DFT results

*Mo(CH$_3$)F$_5$ + *H → *MoF$_5$ + *CH$_4$ on Mo(111) | RPBE//rev-vdW-DF2 (remark: this method puts whole depositions too far uphill) | reaction energy (each species adsorbed separately) -0.93 eV
Sc-doped tetragonal (P42/nmc) ZrO$_2$ with Sc on 18.8% of cation sites and compensating vacancies on 4.69% of O sites, unstressed, disorder represented by a single Zr$_{26}$Sc$_6$O$_{61}$ quasirandom cell | r²SCAN+rVV10 | volume per cation site 32.86 Å³